DFT results

Ti4InC2P [P-6m2, No. 187]
functional: r2SCAN meta-GGA
energy of formation: -0.99 eV per atom

Sc2TaBC [C2]
functional: rev-vdW-DF2
remark: doubtful: it includes the strain energy of another functional's geometry
energy of formation: -0.48 eV per atom

ordered Ba0.5Sr0.25Ca0.25TiO3 [I4mm, No. 107]
functional: r2SCAN meta-GGA
energy of formation: -3.45 eV per atom

manganese(II) fluorosulfate (MnS2O6F2) [P-3, No. 147], isolated sheet, 1 ML
functional: rVV10
energy of formation: -1.54 eV per atom

ordered Zr0.75Ti0.25Te3 [Cm, No. 8]
functional: DFT-LDA
remark: doubtful: it includes the strain energy of another functional's geometry
energy of formation: -0.67 eV per atom

LiZrCuAu3 [R3m, No. 160]
functional: r2SCAN meta-GGA
energy of formation: -0.27 eV per atom

TiSnSSe3 [Cm, No. 8]
functional: HSE06+D3(BJ)
remark: doubtful: it includes the strain energy of another functional's geometry
energy of formation: -0.83 eV per atom

Zr8Ni [I4/mmm, No. 139]
functional: HSE06 hybrid DFT
energy of formation: 0.10 eV per atom

Ti6CrMn2Ir3 [Cmmm, No. 65]
functional: PET-OMat-S (machine-learned potential)
energy of formation: -0.67 eV per atom

ordered TiTa0.5Nb0.5N2 [I4/mmm, No. 139]
functional: r2SCAN+SOC
energy of formation: -1.51 eV per atom

VMo2CrN4 [P3m1, No. 156]
functional: HSE06 hybrid DFT
remark: doubtful: it includes the strain energy of another functional's geometry
energy of formation: -0.51 eV per atom

Ni2Sn2Sb [P21/m, No. 11]
functional: PET-OMat-S (machine-learned potential)
energy of formation: -0.12 eV per atom

Ti8Pd2CoCu [C2/m]
functional: r2SCAN meta-GGA
energy of formation: -0.29 eV per atom

LaHS2 [P21/m]
functional: SevenNet-l3i5 (machine-learned potential)
energy of formation: -1.42 eV per atom

SrCa3Zn [Cm, No. 8]
functional: r2SCAN meta-GGA
energy of formation: -0.08 eV per atom

Ti2NSb [P63/mmc, No. 194]
functional: BEEF-vdW
remark: doubtful: it includes the strain energy of another functional's geometry
energy of formation: -0.99 eV per atom